formula & symmetry & case & method & remark & incompressibility [GPa] \\
\hline
As1 Au1 Hf4 O2 & No. 187 & - & MACE-MPA-0 (machine-learned potential) & - & 140 \\
C4 Si1 Ta1 Ti2 & No. 156 & - & PET-OMat-S (machine-learned potential) & - & 177 \\
As1 Au1 P2 Ti4 & No. 187 & - & MACE-MPA-0 (machine-learned potential) & - & 107 \\
Cd2 Sn2 Sr1 & No. 11 & - & DFT (r2SCAN) & - & 46 \\
Rh1 Ta3 & No. 63 & - & DFT-PBEsol & - & 232 \\
NbCoSi & P-62m & - & SevenNet-0 (machine-learned potential) & doubtful: it relaxed to a cell whose proportions differ from the given one's by over 8% & 191 \\
Au7 Cu1 & No. 65 & - & PET-MAD-S 1.6 (machine-learned potential) & doubtful: it relaxed to a cell whose proportions differ from the given one's by over 8% & 120 \\
Co8 W1 & No. 139 & - & MACE-MPA-0 (machine-learned potential) & - & 219 \\
Pt1 Sb1 Se1 & No. 156 & - & DFT-PBEsol & - & 71 \\
InGeP & R3m & - & DFT (LDA) & - & 46 \\
C3 Nb4 P1 & No. 166 & - & PET-OMat-S (machine-learned potential) & - & 235 \\
Ag2 Ge1 Mg1 Te4 & No. 1 & - & PET-OMAD-S (machine-learned potential) & - & 43 \\
C2 Co1 Mn1 & No. 38 & 6 GPa & DFT (r2SCAN) & - & 287 \\
C₂₃H₁₂F₃NO₆Se₄ & No. 2 & - & rVV10 & - & 14 \\
Mn8C & Fm-3m & - & MACE-MPA-0 (machine-learned potential) & - & 180 \\
As7 B6 In1 & No. 146 & - & DFT (r2SCAN) & - & 120 \\
Pt8 Rh1 & No. 139 & - & MACE-MPA-0 (machine-learned potential) & - & 248 \\
Na2NbVS4 & P-6m2 & - & DFT-PBEsol & - & 82 \\
LiCuSnTe3 & P21/m & - & PET-OMAD-S (machine-learned potential) & - & 32 \\
Mn1 Ni4 P3 Y2 & No. 115 & - & DFT-PBEsol & - & 157 \\
Ag1 Co1 Cu1 Pt1 & No. 25 & - & hybrid DFT (HSE06) & - & 140 \\
In3 Rh2 & No. 164 & - & DFT-PBEsol & - & 132 \\
Al1 Ba2 O4 & No. 139 & - & PET-OMAD-S (machine-learned potential) & - & 101 \\
Ru1 Ti15 & No. 221 & - & PET-OMat-S (machine-learned potential) & - & 101 \\
Hf6Zn7 & R-3m & - & DFT (r2SCAN) & - & 118 \\
NbTi2Si2C5 & P3m1 & - & DFT (r2SCAN) & - & 189 \\
O6 P1 Pd1 Sr1 & No. 149 & - & DFT-PBEsol & - & 120 \\
Bi1 Br6 Cs1 Ge1 & No. 149 & - & DFT (r2SCAN) & - & 12 \\
C1 O2 Zr6 & No. 162 & lattice fixed to that of Ti₆CO₂ & PET-MAD-S 1.6 (machine-learned potential) & - & 420 \\
As1 Lu1 O3 & No. 160 & - & MACE-MPA-0 (machine-learned potential) & - & 79 \\
Ag1 Co1 Cu2 & No. 25 & - & EAM (force field) & - & 124 \\
P1 Sc4 Te4 & No. 87 & - & PET-OMat-S (machine-learned potential) & - & 48 \\